Computed values

According to r²SCAN, RhPtZnGa [No. 216] has an average QTAIM charge of Rh of -0.46 e, an average QTAIM charge of Pt of -0.93 e, an average QTAIM charge of Zn of 0.62 e and an average QTAIM charge of Ga of 0.78 e.

According to HSE06, CaS2O6 [No. 146] has a computed band gap Eg of 7.17 eV.

According to r²SCAN, ScPt2Ge [No. 63] has a mean ε2 over 800–2500 nm (interband only, no Drude term) of 15.

At the r²SCAN level, Sc4PbC2Bi [No. 187] shows a ΔHf of -0.77 eV per atom.

At the r²SCAN level, Cu2ZnTiS4 [No. 121] shows a distance between the nearest copper and sulfur atoms of 2.29 Å, a distance between the nearest titanium and sulfur atoms of 2.30 Å and a distance between the nearest zinc and sulfur atoms of 2.34 Å.

At the r²SCAN+U shifted to the HSE06 gap level, Mg2ScWO6 [P1] shows a 589 nm refractive index for polarization 60° off the c-axis of 2.08, a n(589 nm) at 35° from the b axis of 2.12 and an index of refraction at 20° to the a-axis for a wavelength of 589 nm of 2.18.

According to r²SCAN, Y3Zn3Al2 [No. 63] has an average QTAIM charge of Y of 1.53 e, an average QTAIM charge of Zn of -1.50 e and an average QTAIM charge of Al of -0.05 e.

According to r²SCAN+rVV10, Co2Te [No. 63] has a saturation magnetisation μ_0M_s of 0.68 T and a P(EF) of -25 %.

At the r²SCAN shifted to the HSE06 gap+SOC level, Ga2Te2IBr [No. 8] shows a long-wavelength refractive index of 2.40, a high-frequency dielectric constant ε∞ of 5.74, a n at 589 nm of 2.62, a birefringence Δn at long wavelengths of 0.158, an optical birefringence at 589 nm of 0.278 and a photon energy at which the direct absorption coefficient reaches 1 μm⁻¹ of 2.11 eV.

At the r²SCAN level, BaSn2O3 [No. 34] shows an electron m* (∥ b) of 0.34 m_e, an electron m* (∥ a) of 0.35 m_e and a conduction-band effective mass along c of 1.9 m_e.

According to r²SCAN, NiRh2Pd2 [No. 164] has an absolute value of the nuclear quadrupole coupling constant of palladium of 66.6 MHz and a position of the highest-frequency peak in the palladium NQR spectrum of 20.0 MHz.

At the r²SCAN level, Rb2KTl3F6 [No. 12] shows an energy above the ground-state hull of 29 meV per atom, a cohesive energy (E_coh) of 3.51 eV per atom, a ρ of 6.05 g/cm3 and an energy of formation including the spin-orbit interaction of -2.312 eV per atom.

According to r²SCAN, CaGaP [Pnma] has a shear modulus μ of 37.1 GPa, a modulus of elasticity of 91.9 GPa, a Poisson's ratio (μ) of 0.24, a ρ of 3.59 g/cm3, a bulk modulus −V(∂P/∂V) of 58.2 GPa and an A^U of 0.18.

At the r²SCAN level, La3BeInS7 [P63] shows an E(VB) − E(VB−1) of 0.00 eV.

At the r²SCAN+rVV10 level, XeF2 [No. 139] shows an average volume per atom of 20.1 Å3/atom.

At the r²SCAN+U level, SrFePuO6 [No. 163] shows a ΔHf of -2.48 eV per atom.

According to r²SCAN, YPdGe2 [No. 71] has a mean ε2 over 800–2500 nm (interband only, no Drude term) of 28.

According to HSE06, BaCo2(P2O7)2 [No. 2] has a computed band gap Eg of 2.96 eV.

At the r²SCAN level, Ta4RuC2 [No. 63] shows an average QTAIM atomic volume of Ta of 13.2 Å^3, an average QTAIM atomic volume of Ru of 20.4 Å^3 and an average QTAIM atomic volume of C of 11.7 Å^3.

According to r²SCAN, Y3GaAl3 [No. 44] has an Y 4d electron count per atom (filled states) of 2.1, a normalized first moment of the occupied Y 4d projected density of states about EF of -1.66 eV, a Ga 4s electron count per atom (filled states) of 1.0, a normalized first moment of the occupied Ga 4s projected density of states about EF of -7.01 eV, a Ga 4p electron count per atom (filled states) of 2.3 and a normalized first moment of the occupied Ga 4p projected density of states about EF of -2.70 eV.

According to r²SCAN, ThRhAl [No. 189] has an average QTAIM charge of Th of 1.53 e, an average QTAIM charge of Rh of -2.38 e and an average QTAIM charge of Al of 0.84 e.

At the r²SCAN level, ScCo6Ga5 [No. 65] shows an average QTAIM atomic volume of Sc of 9.2 Å^3, an average QTAIM atomic volume of Co of 12.7 Å^3 and an average QTAIM atomic volume of Ga of 12.2 Å^3.

According to r²SCAN+rVV10, C7H5ClN2O3 [P21/c] has a main component Vzz of the EFG tensor at Cl of 37.3 ×10²¹ V/m², a Cl-site field-gradient asymmetry parameter of 0.28, an absolute value of the nuclear quadrupole coupling constant of chlorine of 73.6 MHz and a position of the highest-frequency peak in the chlorine NQR spectrum of 37.3 MHz.

At the r²SCAN level, ZnBe3Se4 [No. 215] shows a me* (DOS) of 1.0 m_e, a NC (300 K) of 2.5e+19 cm^-3, a gap to the next-higher conduction band of 0.00 eV, an effective mass of holes of 0.66 m_e, a valence-band density-of-states effective mass of 2.2 m_e and a hole effective density of states (Nv) at 300 K of 8.2e+19 cm^-3.

According to r²SCAN+rVV10, Zr6RuBr15 [Im-3m] has a plasma frequency of 0.97 eV, a Fermi velocity vF (rms) of 1.42 ×10⁵ m/s, a bulk resistivity × electron mean free path of 78.7 ×10⁻¹⁶ Ω m² and a transport spin polarisation of -94 %.

According to r²SCAN+rVV10, Bi6SnSe10 [No. 166] has a ΔHf of -0.44 eV per atom.

At the r²SCAN level, Mg2ZnGa9 [P4/mmm] shows an energy width ΔE of the hyperbolic window of 0.00 eV and a mean ε2 over 800–2500 nm (interband only, no Drude term) of 114.

According to r²SCAN, Ta3Nb8Pt2 [No. 2] has an average QTAIM charge of Ta of 0.27 e, an average QTAIM charge of Nb of 0.32 e and an average QTAIM charge of Pt of -1.69 e.

According to r²SCAN, Y2H2S [P-3m1] has an average QTAIM atomic volume of Y of 15.9 Å^3, an average QTAIM atomic volume of H of 9.9 Å^3 and an average QTAIM atomic volume of S of 25.7 Å^3.

At the r²SCAN+rVV10 level, SrSbAs [Cm] shows a real permittivity ε′ at 633 nm of 12 and an imaginary part of the relative permittivity at 633 nm of 11.

According to r²SCAN, Mg6Pt5Zn [No. 10] has an unscreened free-carrier plasma energy ħω_p of 5.80 eV, a smallest principal Drude plasma energy ħω_p of 4.32 eV, a lowest plasmon excitation energy of 15.26 eV, a Q_LSP (−ε′/ε″) at 633 nm of 0.65, an absorptance averaged over the solar spectrum in the opaque limit of 28 % and a light transmittance τv of a 10 nm layer of 26 %.

At the r²SCAN shifted to the HSE06 gap level, SrHfTeO6 [P-31c] shows a long-wavelength refractive index of 1.82, a high-frequency dielectric constant ε∞ of 3.30, a n at 589 nm of 1.84, a birefringence Δn at long wavelengths of 0.085, an optical birefringence at 589 nm of 0.092 and a νd of 46.